First-principles data

compound & space group & case & method & remark & result \\
\hline
PtPd$_3$Ni$_4$Si$_8$ & Pm, no. 6 & neutral V$_\text{Si}$ (site 5 of 6), 32-atom supercell & HISS & - & density of states within about 0.4 eV of the Fermi level 0.180 states/eV per atom \\
Nb$_3$WV$_2$C$_6$ & Pm, no. 6 & Zr$_\text{Nb}$ (site 3 of 3), substituted fraction x = 1/6 & PBEsol & - & substitution energy -0.61 eV \\
A15 Ta$_3$Sn & - & vanadium dopant on a Sn site, substituted fraction x = 1/8 & HSE12s & - & density of states within about 0.4 eV of the Fermi level 0.761 states/eV per atom \\
Ni2AuSn2Sb2 & R-3m & (0001) surface, 8.8 Å film & OFR2 & - & work function 4.49 eV \\
Hf$_2$S(11$\bar{2}$0) surface & P6$_3$/mmc, no. 194 & 8.4 Å thick & BEEF-vdW & - & work function 3.68 eV \\
Ba$_2$Ti$_{13}$O$_{22}$ & Cmce, no. 64 & C$_\text{O}$ (site 5 of 7), substituted fraction x = 1/44 & LDA & doubtful: it includes the strain energy of another functional's geometry & substitution energy 5.80 eV \\
KMoPO$_5$Cl & P4/nmm, no. 129 & Si$_\text{P}$, substituted fraction x = 1/4 & r²SCAN+D3(BJ)-ATM & - & net spin moment of the cell 3 μB \\
SnGeS$_2$Se$_2$ & P2$_1$/m, no. 11 & free-standing 2D crystal, N = 4 layers & LDA & - & electron affinity 5.73 eV \\